First-principles data

crystal	symmetry	case	theory	remark	result
amorphous In-Ga-Zn-O (In:Ga:Zn = 1:1:2)	-	O atom (bonded to 2 In, 1 Ga and 1 Zn at 2.03 to 2.19 Å), non-defective cell, melt-quench realization 3	HSE06 on r2SCAN geometries	such values missed their lab check; a learned potential made the glass	¹⁷O NMR quadrupolar coupling parameter C_Q 3.40 MHz
amorphous InGaZnO4	-	H atom (neighbours Zn at 1.78 Å (which has 4 O); nearest O at 2.42 and 2.59 Å) with the most spin in its sphere at interstitial H (charge 0; as H on metal; nearest metals Zn at 1.8 Å, Zn at 2.7 Å, Ga at 3.0 Å, Ga at 3.3 Å and Ga at 3.3 Å)	LAK on r2SCAN geometries	a learned potential made the glass; this form is never the stable one in HSE06	isotropic part of the ¹H hyperfine tensor 1104 MHz; smallest-magnitude principal value of the ¹H hyperfine tensor 1102 MHz; principal hyperfine parameter Aii of ¹H (second largest in magnitude) 1104 MHz; largest-magnitude eigenvalue of the ¹H hyperfine matrix 1106 MHz
N on O's site in amorphous In-Ga-Zn oxide (In:Ga:Zn = 5:1:6)	-	at an O site originally bonded to Zn at 1.97 Å, In at 2.05 Å, In at 2.12 Å, Zn at 2.33 Å	HSE06 (relaxed in HSE06)	a learned potential made the glass; not checked against measurements, and a related check on crystals missed; one site in one model	charge-state transition level (+/0) under the CBM 0.62 eV; charge-state transition level (0/-) under the CBM 0.72 eV; charge-state transition level (+/-) referenced to the VBM 1.55 eV; charge-state transition level (+/0) referenced to the VBM 1.60 eV; charge-state transition level (0/-) referenced to the VBM 1.50 eV
Hf(NMe2)4 adsorbed on β-Si3N4(0001) with 6.0 F and 6.0 NH per nm²	-	non-dissociative adsorption, θ = 0.67 nm⁻²	RPA+rSE@PBEsol//r2SCAN+rVV10	not checked against measurements	adsorbate binding energy Eb (more negative = stronger binding) -0.61 eV
gas-phase dissociative electron attachment e⁻ + CH3CF2 → CH2=CF2 + H⁻	-	parent molecule: 1,1-difluoroethyl radical	PBE0-D3(BJ)//ωB97X-D3(BJ)	not checked against measurements	thermochemical onset at 0 K 1.18 eV
SiHOCH3* → CH3O* + SiH* on the Si-terminated HfSi(210) surface (b < c < a)	-	-	harmonic transition-state theory on RPBE//rev-vdW-DF2	-	log₁₀ of the forward rate constant kf (s⁻¹) at 200 °C 10.3; log₁₀ of the forward rate constant kf (s⁻¹) at 300 °C 10.9; log₁₀ of the forward rate constant kf (s⁻¹) at 400 °C 11.2; log₁₀(k_−1/s⁻¹), reverse step, per site with θ = 1 for each reacting adsorbate, T = 300 °C 9.1
hydroxylated α-cristobalite SiO2(101) (single silanols, 4.9 OH/nm²)	-	C atom (bonded to 3 H and C; one of 6 alike) of intact adsorbed Al(OiPr)3, at a coverage of 0.61/nm²	r2SCAN ΔSCF on r2SCAN+rVV10 geometries	not checked against measurements	core-level C 1s binding-energy shift (relative to C bonded to 3 H and C in gaseous Al(OiPr)3) -0.49 eV; initial-state part of the C 1s shift (relative to C bonded to 3 H and C in gaseous Al(OiPr)3) 0.13 eV; final-state (screening) part of the C 1s shift (relative to C bonded to 3 H and C in gaseous Al(OiPr)3) -0.62 eV
clean amorphous HfO2 surface	-	etch step *HfF + HF(g) → *HfF-F + H (on 1 O) (HF splitting its H-F bond; once the site has reacted with 1 HF), 1.19 nm^2 surface supercell	transition-state theory on RPBE//r2SCAN+rVV10	not checked against measurements; one patch of a glass that a learned potential made	log10 of the gas-surface reaction rate per open site in s⁻¹ at 1 Torr and 25 °C, gas phase as the initial state -4.5; log10 of the gas-surface reaction rate per open site in s⁻¹ at 1 Torr and 250 °C, gas phase as the initial state -1.5; log10 of the gas-surface reaction rate per open site in s⁻¹ at 1 Torr and 600 °C, gas phase as the initial state 0.1; log10 of the rate coefficient in s⁻¹ for crossing the activation barrier from the adsorbed state, 25 °C 3.1
F_i in a-In-Ga-Zn-O (In:Ga:Zn = 3:2:1)	-	at a site where it rests at charge -1 as a fluoride ion, with F bonded to Zn at 2.07 Å, Ga at 2.16 Å, In at 2.33 Å, Fermi level at the conduction band minimum, against ½F2	DFT-HSE06	a learned potential made the glass; not checked against measurements; one site in one model	energy of formation for charge state -1 -2.97 eV
amorphous Ga2O3	-	Ga atom (neighbours O at 1.81, 1.84, 1.85 and 1.91 Å; nearest metal Ga at 3.05 Å; 2.23 Å from the defect) at an O vacancy (charge +1; the missing O was bonded to 3 Ga; nearest metals Ga at 1.9 Å, Ga at 2.2 Å, Ga at 2.6 Å, Ga at 2.7 Å and Ga at 2.9 Å)	LAK on r2SCAN geometries	not checked against measurements; a learned potential made the glass; the isotropic part lacks core polarization; this form is never the stable one in HSE06	isotropic component of the ⁶⁹Ga hyperfine coupling tensor 39.4 MHz; smallest-magnitude principal value of the ⁶⁹Ga hyperfine tensor 37.3 MHz; intermediate-magnitude principal component of the gallium-69 hyperfine interaction 37.6 MHz; principal ⁶⁹Ga hyperfine coupling constant of largest magnitude 43.3 MHz
wurtzite gallium nitride	P63mc	vacancy on the N sublattice, direction-averaged, q = +3, n_def = 1e20 cm⁻³, carrier-phonon scattering not included	r2SCAN + T-matrix and Boltzmann transport	this method missed its lab check on dopants that give free carriers; the defect's scattering is probably a little low; a lower structure may have been missed; this charge state may not be the stable one	lattice thermal conductivity at 300 K with a boundary scattering length of 20 nm 14.7 W/(m·K); lattice thermal conductivity at 300 K with a boundary scattering length of 100 nm 29.7 W/(m·K); lattice thermal conductivity at 300 K with a boundary scattering length of 1000 nm 52.2 W/(m·K)
deprotonation of C7H6NO4⁺ to C7H5NO4 and H⁺ in aqueous solution	-	ligand, in any protonation state: dipicolinate	DLPNO-CCSD(T)/CBS//B3LYP-D4 plus ωB97M-V/SMD solvation with no outer waters and a literature proton hydration energy	the same calculation in ωB97M-V/SMD missed its lab check; the method's mean absolute error on like measurements is 3.2 log units	dissociation constant (pKa, 25 °C) -3.8